DFT results

We ran HSE06 on r2SCAN geometries on a Zn atom (bonded to 4 O; 3.29 Å from the defect) at two interstitial H from a split H2 (charge 0; as one H on metal and a hydroxyl; the metals nearest to either H are Zn at 1.6 Å, Zn at 1.7 Å, Zn at 2.5 Å, Zn at 2.5 Å and In at 2.7 Å) in a-In-Zn-O (cation ratio In:Zn = 1:3) (remark: such values missed their lab check; a learned potential made the glass; includes a lasting rearrangement of the glass) and found that its quadrupole coupling C_Q of ⁶⁷Zn is 21.4 MHz.
We ran HSE06 on r2SCAN geometries on a Zn atom (bonded to 4 O; 3.95 Å from the defect) at an O vacancy with one H 3.9 Å away (charge -1; as H on metal; the missing O was bonded to 1 Ga and 3 Zn; the metals nearest to the vacant site are Zn at 1.5 Å, Zn at 1.6 Å, Zn at 1.8 Å, Zn at 2.0 Å and Zn at 3.3 Å) in a-Ga-Zn-O (cation ratio Ga:Zn = 1:2) (remark: such values missed their lab check; a learned potential made the glass; metals trap two of the electrons, and in HSE06 such forms are almost never as stable as charge +1) and found that its quadrupole coupling C_Q of ⁶⁷Zn is 23.6 MHz.
When a Zn atom (bonded to 4 O; 3.96 Å from the defect) at an O vacancy holding one H (charge +1; as H on metal; the missing O was bonded to 1 Ga and 3 Zn; nearest metals Zn at 2.0 Å, Zn at 2.0 Å, Ga at 2.1 Å, Zn at 2.1 Å and Ga at 3.2 Å) in a-Ga-Zn-O (cation ratio Ga:Zn = 1:1) is calculated with HSE06 on r2SCAN geometries (remark: such values missed their lab check; a learned potential made the glass), the quadrupole coupling C_Q of ⁶⁷Zn is -17.6 MHz.
We ran HSE06 on r2SCAN geometries on a Zn atom (bonded to 4 O; to 5 O without the defect; 2.38 Å from the defect) at an O vacancy holding one H (charge -1; as H on metal; the missing O was bonded to 5 Zn; nearest metals Zn at 2.0 Å, Zn at 2.0 Å, Zn at 2.2 Å, Zn at 2.4 Å and Zn at 2.5 Å) in a-Ga-Zn-O (cation ratio Ga:Zn = 1:5) (remark: such values missed their lab check; a learned potential made the glass; it may ionize in a larger cell; metals trap two of the electrons, and in HSE06 such forms are almost never as stable as charge +1) and found that its quadrupole coupling C_Q of ⁶⁷Zn is -21.0 MHz.
When a Zn atom (bonded to 4 O at 1.93 to 2.09 Å) in a-In-Zn-O (cation ratio In:Zn = 1:2) (quenched sample no. 3, free of defects) is calculated with LAK on r2SCAN geometries (remark: such values missed their lab check; a learned potential made the glass), the quadrupole coupling C_Q of ⁶⁷Zn is -12.9 MHz.
We ran LAK on r2SCAN geometries on a Zn atom (bonded to 4 O at 1.96 to 2.01 Å) in a-In-Zn-O (cation ratio In:Zn = 1:5) (quenched sample no. 5, free of defects) (remark: such values missed their lab check; a learned potential made the glass; the sign means little, as η is near 1) and found that its quadrupole coupling C_Q of ⁶⁷Zn is -12.0 MHz.
When a Zn atom (bonded to 4 O and 1 H; to 4 O without the defect; 1.94 Å from the defect) at an O vacancy with one H 3.1 Å away (charge -1; as H on metal; the missing O was bonded to 1 In, 2 Ga and 1 Zn; the metals nearest to the vacant site are Zn at 1.6 Å, In at 2.0 Å, Ga at 2.3 Å, In at 3.2 Å and Ga at 3.4 Å) in amorphous InGaZnO4 of low density (5.24 g/cm³) is calculated with LAK on r2SCAN geometries (remark: such values missed their lab check; a learned potential made the glass; it may ionize in a larger cell; metals trap two of the electrons, and in HSE06 such forms are almost never as stable as charge +1), the quadrupole coupling C_Q of ⁶⁷Zn is 39.7 MHz.